At the optB88-vdW on rev-vdW-DF2 geometries level, an ordered monolayer of the sulfonic acid C6H6O3S (R-SO3H → RSO3* + ½ H2, R = phenyl) on bare Cu(111) (3.64 molecules per nm², 1 per cell) (remark: not checked against measurements; noisy by about 0.05 eV) shows a work function of the unfunctionalized surface of 5.08 eV. At the optB88-vdW on rev-vdW-DF2 geometries level, an ordered monolayer of the phosphonic acid C18H39O3P (R-PO(OH)2 → RPO3H* + ½ H2, R = octadecyl) on bare Mo(110) substrate (areal density 4.09 nm⁻², 2-molecule supercell) (remark: not checked against measurements; noisy by about 0.05 eV) shows a work function of the unfunctionalized surface of 4.85 eV.